compound & space group & system & experiment & method & result \\
\hline
La5Sn3 & No. 193 & (10-10)-plane biaxial strain: +3% & - & DFT-PBEsol & lattice constant c 7.015 Å; density 6.405 g/cm³; mean distance to the nearest neighbour 3.265 Å; shortest distance from Sn to its first shell of neighbours 3.198 Å; longest distance from Sn to its first shell of neighbours 4.127 Å; strain normal to the (10-10) plane -2.149 % \\
tetragonal WO3 & No. 129 & (100)-plane biaxial strain: -1% & unstrained WO3 (P21/c): density 7.16 g/cm³ (crystalline, approximate); unstrained WO3 (α (tetragonal), P4/nmm): a = 5.25, c = 3.915 Å (phase stable 720 to 900 C) & DFT-PBEsol & lattice constant c 3.875 Å; density 6.983 g/cm³; mean distance to the nearest neighbour 1.837 Å; shortest distance from O to its first shell of neighbours 1.776 Å; longest distance from O to its first shell of neighbours 1.898 Å; strain normal to the (100) plane 0.903 % \\
YSc2AlN4 & No. 119 & uniaxial strain ∥ [100]: +1.5% & - & DFT-PBE & lattice constant c 8.943 Å; density 4.561 g/cm³; mean distance to the nearest neighbour 2.182 Å; shortest distance from Y to its first shell of neighbours 2.290 Å; longest distance from Y to its first shell of neighbours 2.332 Å; mean transverse strain -0.327 % \\
CaZn3O4 & No. 160 & uniaxial strain ∥ [11-20]: -1.2% & - & DFT-PBEsol & lattice constant c 32.73 Å; density 4.818 g/cm³; mean distance to the nearest neighbour 1.984 Å; shortest distance from Ca to its first shell of neighbours 2.120 Å; longest distance from Ca to its first shell of neighbours 2.263 Å; mean transverse strain 0.462 % \\
SrPt2As2 & No. 129 & uniaxial strain ∥ [100]: -0.75% & - & DFT-PBE & lattice constant c 9.977 Å; density 10.16 g/cm³; mean distance to the nearest neighbour 2.708 Å; shortest distance from As to its first shell of neighbours 2.520 Å; longest distance from As to its first shell of neighbours 2.612 Å; mean transverse strain 0.281 % \\
TiTaCo6 & No. 123 & (100)-plane biaxial strain: +3% & - & DFT-PBE & lattice constant c 7.468 Å; density 9.889 g/cm³; mean distance to the nearest neighbour 2.546 Å; shortest distance from Ti to its first shell of neighbours 2.541 Å; longest distance from Ti to its first shell of neighbours 2.625 Å; strain normal to the (100) plane -3.596 % \\
ordered In0.5Ga0.5N & No. 115 & uniaxial strain ∥ [100]: +2% & - & DFT-PBE & lattice constant c 4.783 Å; density 6.324 g/cm³; mean distance to the nearest neighbour 2.045 Å; shortest distance from N to its first shell of neighbours 1.999 Å; longest distance from N to its first shell of neighbours 2.173 Å; mean transverse strain -0.543 % \\
Mn2ZrTiO6 & No. 146 & uniaxial strain ∥ [1-100]: +0.5% & - & DFT-PBEsol & lattice constant c 14.12 Å; density 5.108 g/cm³; mean distance to the nearest neighbour 1.984 Å; shortest distance from Mn to its first shell of neighbours 2.046 Å; longest distance from Mn to its first shell of neighbours 2.293 Å; mean transverse strain -0.179 % \\